{"compound": "regular near-interface Si-Si bond in a nitrided-SiO2/Si(001) stack", "system": "1.2 Å into the Si from interface 1, total charge 0, reaction: Si-Si + H2O → Si-OH + H-Si", "method": "r2SCAN + harmonic transition-state theory", "remark": "one path at one site in one model; only H's modes are counted; no tunnelling; not checked against measurements", "forward H/D kinetic isotope effect at 125 °C": 5.3, "forward H/D kinetic isotope effect at 400 °C": 2.8, "kr,H/kr,D at 125 °C": 2.0, "kr,H/kr,D at 400 °C": 1.7}
{"compound": "oxygen vacancy (V_O) close to the interface between amorphous HfO2 and amorphous In3GaZn2O8", "system": "0.8 Å into the amorphous HfO2 from interface 1, total charge +2, reaction: H in the O vacancy + H on a nearby anion → the vacancy + H2", "method": "r2SCAN + harmonic transition-state theory", "remark": "one path at one site in one model; the reactants have a lower arrangement; only H's modes are counted, with one too many at the saddle; no tunnelling; not checked against measurements", "forward H/D kinetic isotope effect at 125 °C": 0.9, "forward H/D kinetic isotope effect at 400 °C": 1.0}
{"compound": "O vacancy near the SiO2/Si0.75Ge0.25(001) interface, Si0.75Ge0.25 coherently strained to Si", "system": "5.7 Å into the amorphous SiO2 from interface 1, total charge 0, reaction: Si-Si + H2O → Si-OH + H-Si", "method": "r2SCAN + harmonic transition-state theory", "remark": "one path at one site in one model; only H's modes are counted, with one too many at the saddle; no tunnelling; not checked against measurements", "forward H/D kinetic isotope effect at 125 °C": 1.8, "forward H/D kinetic isotope effect at 400 °C": 1.4, "kr,H/kr,D at 125 °C": 1.0, "kr,H/kr,D at 400 °C": 1.0}
{"compound": "threefold-coordinated Si with two C and one N neighbours and an unpaired dangling bond, near the nitrided SiO2/4H-SiC(11-20) interface", "system": "0.6 Å into the 4H-SiC from interface 1, total charge 0, reaction: Si-H + H′2 → Si-H′ + HH′", "method": "r2SCAN + harmonic transition-state theory", "remark": "one path at one site in one model; an end point may not be fully relaxed; only H's modes are counted; no tunnelling; the same calculation in HSE06 missed its lab check", "forward H/D kinetic isotope effect at 125 °C": 2.4, "forward H/D kinetic isotope effect at 400 °C": 2.2, "kr,H/kr,D at 125 °C": 2.7, "kr,H/kr,D at 400 °C": 2.2}